Computed values

r²SCAN run on Y2AsBr2 (R-3m, rhombohedral) finished: cell volume per atom = 29.0 Å3/atom
r²SCAN, from the optical spectrum run on ScPtGe (Pnma, orthorhombic) finished: intraband plasma energy ħω_p = 4.00 eV
Boltzmann equation in r²SCAN run on MgZnS2 (P-4m2, tetragonal) finished: Wigner coherence term as a fraction of the total lattice thermal conductivity at 300 K (r2SCAN, Boltzmann transport) = 0.53 %, κ_ph anisotropy ratio (max/min, 300 K, r2SCAN-BTE) = 1.26, minimum principal component of κ_ph(300 K) from the BTE at the r²SCAN level = 15.03 W/(m·K), average phonon broadening relative to mode frequency at 300 K from the BTE with the r2SCAN functional = 0.96 %, orientationally averaged κ_lat at 300 K from r2SCAN = 17.6 W/(m·K)
r²SCAN run on Mg3HfIr4 (P4/mmm, tetragonal) finished: magnetization M = 0.00 μ_B/atom
r²SCAN run on K2PbIn2O6 (Cmcm, orthorhombic), temperature: 300 finished: highest principal lattice thermal conductivity (LTC) at 300 K from an r2SCAN phonon BTE calculation = 6.30 W/(m·K), isotopically pure average lattice thermal conductivity at 300 K (r2SCAN, BTE) = 4.94 W/(m·K), 4-phonon to total scattering rate ratio for heat-carrying modes (phonon BTE, r2SCAN, 300 K) = 6.7 %, thermal-conductivity-weighted median phonon mean free path at 300 K from r2SCAN BTE calculations = 36.0 nm, κ_L along a at 300 K (BTE, r2SCAN) = 6.23 W/(m·K), lattice thermal conductivity along the b axis at 300 K (BTE, r2SCAN) = 6.30 W/(m·K)
rev-vdW-DF2 run on Sb4Te3 (R-3m, rhombohedral) finished: heat of formation = -0.08 eV per atom
r²SCAN run on Rh2VSn (I4/mmm) finished: rigidity modulus = 82 GPa, tensile modulus = 215 GPa
r²SCAN run on VSiO3 (C2/c, monoclinic) finished: bulk modulus = 151 GPa